Task: estimate the HISS result for an O vacancy with added NH near the interface of orthorhombic Hf0.5Zr0.5O2(100) on amorphous Al2O3 (in the amorphous Al2O3, 0.7 Å away from interface 1) (remark: one site in one model; the same calculation in HSE06 missed its lab check).
Answer: (+2/+1) charge transition level above the VBM of orthorhombic Hf0.5Zr0.5O2 2.42 eV and (+1/0) charge transition level above the VBM of orthorhombic Hf0.5Zr0.5O2 2.62 eV

Q: What does HSE06 give for an O vacancy near the interface of orthorhombic Hf0.5Zr0.5O2(100) on amorphous SiO2 (at a depth of 0.3 Å in orthorhombic Hf0.5Zr0.5O2, measured from interface 2) (remark: one site in one model; the defect moves or rebonds away from this site; this method missed its lab check)?
A: The (+2/0) charge transition level above the VBM of orthorhombic Hf0.5Zr0.5O2 is 3.84 eV.